Simulation summary

1. the gas-phase reaction MoOCl4 → MoCl4 + O: RPBE//PBE0-D3(BJ) (remark: not checked against measurements) ΔH$_{rxn}$ at 298 K 494.9 kJ/mol
2. ferroelectric lithium niobate, Ti$_\text{Li}$ defect, with the pure elements as reservoirs: r2SCAN with HSE06 band edges (remark: not checked against measurements) ΔH$_{f}$ (E$_{F}$ = E$_{VBM}$ + E$_{g}$/2) -4.70 eV, ground-state defect charge for E$_{F}$ − E$_{V}$ = E$_{g}$/2 3 e
3. cyclo[CCH$_{2}$CHCHCHCHCH$_{2}$CH]* → cyclo[CCH$_{2}$CHCHCHCHCHCH]* + H* on θ-CuAl$_{2}$(001) with Al termination: harmonic transition-state theory on rev-vdW-DF2 (remark: this method missed its lab check on barriers) log10 of the forward rate constant in s⁻¹ at 200 °C 3.9, log10 of the forward rate constant in s⁻¹ at 300 °C 5.4, log10 of the forward rate constant in s⁻¹ at 400 °C 6.4, log10 of the backward rate constant in site⁻¹ s⁻¹ at 300 °C and unit coverages 5.7
4. V_In–H complex near the a-Al$_{2}$O$_{3}$/bixbyite In$_{2}$O$_{3}$(001) interface, 3.7 Å into the bixbyite In2O3 from interface 1: r2SCAN (remark: one site in one model; shallow levels aren't counted) ground-state defect charge q for ε$_{F}$ at the valence-band maximum of In$_{2}$O$_{3}$ (bixbyite) 1 e, equilibrium charge state (E$_{F}$ at the CBM of bixbyite-type In$_{2}$O$_{3}$) -2 e
5. the gas-phase dissociative electron attachment e⁻ + ZnEtBr → ZnBr + C2H5⁻: r2SCAN-D4//ωB97X-D3(BJ) (remark: not checked against measurements) 0 K thermochemical threshold energy 3.11 eV
6. Pbcn ZrO$_{2}$ (010) slab in vacuum (5 cation layers), indexed on a 5.0 × 5.6 × 5.2 Å cell, bare: one-shot HSE06 on r2SCAN+rVV10 orbitals and geometries (remark: not checked against measurements; the Pbcn crystal isn't quite a minimum; it may have no barrier to the lower form; only metastable) γ$_{surf}$ (mean of both faces) 2.43 J/m2, energy above the bulk monoclinic (P21/c) polymorph 900.0 meV per cation
7. a-HfO$_{2}$ (6.7 OH/nm²), reaction O-H* + SiH4 → O-SiH3* + H2, 1.19 nm² cell, gas at 10 Pa: transition-state theory on rev-vdW-DF2//r2SCAN+rVV10 (remark: not checked against measurements; one patch of a glass that a learned potential made) log10 of the desorption rate constant of the gaseous product in s⁻¹ at 250 °C 12.9
8. a shorted capacitor of polar (Pca21) Hf0.5Zr0.5O2 (001) between Mo-ended MoN(0001) electrodes, 8 cation planes thick, ordered alloy, NiAs-type MoN strained to fit the film, abrupt single-domain model, polarization counted from cubic fluorite: RPBE on r2SCAN+rVV10 geometries (remark: the same calculation in HSE06 missed its lab check; the electrode is strained by up to 8.1%) Φ$_{n}$ (P pointing away from the interface) 1.18 eV, electron Schottky barrier height with polarization pointing toward the interface 1.90 eV, p-type SBH (polarization away from the interface) 2.98 eV, hole barrier height for polarization directed toward the interface 2.27 eV
9. Cu/InP(110) (single adatom, bare surface), unreacted with the surface: r2SCAN+rVV10 (remark: this method missed its lab check; an atom lies within the surface) adsorption energy relative to the isolated gas-phase atom (positive = exothermic) 2.75 eV
10. surface reaction CHOH_ads → HCO_ads + H_ads on single-crystal Ir(111): rev-vdW-DF2 O-H separation at the saddle point for the dissociating bond 1.40 Å, magnitude of the TS imaginary frequency with the slab atoms held fixed 938 cm-1, Q$_{ads}$^TS (Bader, net) 0.03 e, ZPVE correction to the forward barrier height -0.19 eV
11. a-InGaZnO (In:Ga:Zn = 2:2:1), Zn atom (bonded to 4 O at 1.90 to 2.13 Å), defect-free, quenched sample 5: LAK on r2SCAN geometries (remark: such values missed their lab check; a learned potential made the glass) C_Q(⁶⁷Zn) -34.2 MHz
12. monoclinic P21/c Hf$_{0.5}$Zr$_{0.5}$O$_{2}$ doped with 6.25% Si on the cation sites, clamped to the polar phase's (001) plane at +3% biaxial strain, in its own lowest orientation, one quasi-random Hf15Zr15Si2O64 cell: r2SCAN+rVV10 volume per cation 35.39 Å³, mean biaxial stress (tension positive) 5.7 GPa
13. amorphous InGaZnO4 of low density (5.53 g/cm³), O atom (bonded to 2 In and 1 Zn; 3.34 Å from the defect) at interstitial H (charge -1; as H on metal; nearest metals Zn at 1.7 Å, In at 1.9 Å, Zn at 2.9 Å, In at 2.9 Å and In at 3.4 Å): r2SCAN (remark: not checked against measurements; a learned potential made the glass; usually not the lowest form at this charge; without the cell's charged background, about 0.2 eV higher per unit of positive charge; with the core hole its sign may differ) initial-state O 1s core-level binding energy shift relative to the O average in the defect-free film -0.45 eV, change in the atom's initial-state O 1s binding energy on introducing the defect -0.23 eV
14. hydroxyl-covered α-Al$_{2}$O$_{3}$(0001) surface bearing 15.3 bridging OH groups nm⁻², reaction O-H* + Mo(NtBu)2(NMe2)2 → O-Mo(NtBu)2(NMe2)* + HNMe2 (first ligand exchange), 1.37 nm² cell: RPBE//r2SCAN+rVV10 (remark: r2SCAN+rVV10 missed its lab check on barriers; other bonds change too) reverse activation energy from the adsorbed products 0.34 eV
15. NiCp2 adsorbed on bare NiSi(010), in the setting Pnma, whose b is the shortest axis, coverage 0.89 per nm², intact: vdW-DF2 (remark: partly dissociated, with a bond stretched by over 18%; the thin slab distorts; the surface is metastable, as it has a lower form) shortest adsorbate–surface C–Si distance 1.99 Å
16. CCC* dissociation into C2* and C* on the Si-terminated IrSi(011) surface (lattice parameters b < a < c): harmonic transition-state theory on r2SCAN+rVV10//rev-vdW-DF2 (remark: the same calculation in rev-vdW-DF2 missed its lab check on barriers) log10 of the forward rate constant in s⁻¹ at 200 °C -7.0, log10 of the forward rate constant in s⁻¹ at 300 °C -3.4, log10 of the forward rate constant in s⁻¹ at 400 °C -0.9, log10 of the backward rate constant in site⁻¹ s⁻¹ at 300 °C and unit coverages 3.3